| Compound | System | Method | Remark | C_Q(¹¹⁵In) [MHz] |
|---|---|---|---|---|
| amorphous indium zinc oxide with an atomic In:Zn ratio of 5:1 | In atom (bonded to 6 O at 2.10 to 2.33 Å), quenched sample no. 7, free of defects | r2SCAN with semicore states | such values missed their lab check, which had only other elements; a learned potential made the glass | -184 |
| amorphous indium gallium oxide with an atomic In:Ga ratio of 2:1 | In atom (bonded to 5 O; 3.72 Å from the defect) at an O vacancy (charge +2; the missing O was bonded to 1 In and 2 Ga; nearest metals Ga at 2.1 Å, Ga at 2.2 Å, In at 2.3 Å, Ga at 3.2 Å and In at 3.5 Å) | LAK on r2SCAN geometries | such values missed their lab check, which had only other elements; a learned potential made the glass | -217 |